Computed values

NiCuTe in F-43m, No. 216, (110)-oriented surface, 4.1 Å film by HSE06 -> average DOS within approximately ±0.2 eV of the Fermi level 0.744 states/eV per atom
In3AsS3 in Cm, No. 8, (010)-oriented surface, 4.0 Å film by PBEsol (remark: doubtful) -> VBM depth below vacuum 5.8 eV
Y4InS2 in P21/m, No. 11 by r2SCAN -> unit-cell parameter a 3.960 Å, unit-cell edge length b 13.53 Å, unit cell dimension c 6.863 Å
D03 Fe3Ga, Cu atom occupying a Fe lattice site (Cu_Fe) (next to 8 Fe), 1 in 24 by PBEsol -> substitution energy E_sub 0.5 eV